## trigonal TiTe2(0001) grown on orthorhombic Ag2BaSnSe4(001)
r2SCAN+rVV10 results
remark: this method failed a lab check: work of separation
work of separation W_sep: 0.261 J/m^2

## Fm-3m VN(100) on F-43m CdS(100)
r2SCAN+rVV10 results
remark: this method failed a lab check: work of separation
work of separation W_sep: 0.859 J/m^2

## P212121 GeF2(011) on P42/mnm NiF2(100)
r2SCAN+rVV10 results
work of separation W_sep: 0.616 J/m^2
shortest interfacial contact distance: 2.00 Å
interface dipole potential step ΔV: -0.710 eV

## L21 Co2FeAl(100) grown on cubic LaRh2(100), coincidence cell 2
r2SCAN+rVV10 results
work of separation W_sep: 3.93 J/m^2
shortest interfacial contact distance: 2.48 Å
work function difference (Co2FeAl minus LaRh2): 0.304 eV

## P63/mmc Ti3Al(0001) on I-42m Cu2HgGeS4(103)
r2SCAN+rVV10 results
remark: this method failed a lab check: work of separation
work of separation W_sep: 3.21 J/m^2

## loellingite FeAs2(010) grown on monoclinic ZrSe3(001)
r2SCAN+rVV10 results
work of separation W_sep: 0.202 J/m^2
shortest interfacial contact distance: 2.58 Å
interface dipole potential step ΔV: 0.101 eV

## bcc Na(110) grown on hexagonal Zr5Al3C(10-11), coincidence cell 2
r2SCAN+rVV10 results
work of separation W_sep: 1.16 J/m^2
shortest interfacial contact distance: 2.46 Å
work function difference (Na minus Zr5Al3C): -0.824 eV

## hexagonal Hf(0001) grown on rhombohedral Ga2O3(0001)
r2SCAN+rVV10 results
remark: this method failed a lab check: work of separation
work of separation W_sep: 3.20 J/m^2

## cubic PrN(100) grown on cubic MgS(100), coincidence cell 2
r2SCAN+rVV10 results
work of separation W_sep: 0.557 J/m^2
shortest interfacial contact distance: 2.14 Å
interface dipole potential step ΔV: -0.830 eV

## orthorhombic PbBr2(100) grown on tetragonal SnO2(100)
r2SCAN+rVV10 results
work of separation W_sep: 0.471 J/m^2
shortest interfacial contact distance: 2.46 Å
interface dipole potential step ΔV: -0.372 eV

## monoclinic Al2O3(100) grown on orthorhombic BaTiO3(010), coincidence cell 3
r2SCAN+rVV10 results
work of separation W_sep: 0.975 J/m^2
shortest interfacial contact distance: 1.86 Å
interface dipole potential step ΔV: 1.43 eV

## hexagonal InN(10-10) grown on cubic Ge(111)
r2SCAN+rVV10 results
work of separation W_sep: 2.08 J/m^2
shortest interfacial contact distance: 1.95 Å
interface dipole potential step ΔV: -0.349 eV

## cubic ZrMo2(110) grown on cubic GeTe(110)
r2SCAN+rVV10 results
remark: this method failed a lab check: work of separation
work of separation W_sep: 3.12 J/m^2

## kagome CoSn(0001) grown on hexagonal Ru(0001)
r2SCAN+rVV10 results
work of separation W_sep: 5.28 J/m^2
shortest interfacial contact distance: 2.54 Å
work function difference (CoSn minus Ru): -0.386 eV

## cubic ScAl3(110) grown on D03 Fe3Si(110)
r2SCAN+rVV10 results
work of separation W_sep: 3.30 J/m^2
shortest interfacial contact distance: 2.41 Å
work function difference (ScAl3 minus Fe3Si): -0.716 eV

## P-6m2 MoP(10-10) on P21 HfZrO4(001) [ferroelectric hafnia (100)], fit 2
r2SCAN+rVV10 results
remark: this method failed a lab check: work of separation
work of separation W_sep: 0.818 J/m^2